Computed values

compound; symmetry; case; theory; result
monoclinic Pt3CoSi4; P21/m, #11; (010) biaxial strain, ε = +2%; DFT-LDA; average volume per atom 14.0 Å3/atom
Co4HfZrNi4; Cmmm; -; SevenNet-0 (machine-learned potential); ΔEf -0.12 eV atom⁻¹